- ScLiSn (F-43m), Pb substituting for Li, 1 in 8: SCAN electronic DOS in a window of about ±0.4 eV centered on the Fermi energy 0.328 states/eV per atom
- rhombohedral HfZrTi2N4 (No. 166): PBEsol electronic DOS in a window of about ±0.4 eV centered on the Fermi energy 0.385 states/eV per atom
- H-phase Ti2AlN, neutral interstitial hydrogen, 32-atom cell: LDA electronic DOS in a window of about ±0.4 eV centered on the Fermi energy 0.438 states/eV per atom
- orthorhombic PtPdSi2 (No. 31), gallium at the silicon position (site 1 of 2), 1 in 16: optB88-vdW electronic DOS in a window of about ±0.4 eV centered on the Fermi energy 0.247 states/eV per atom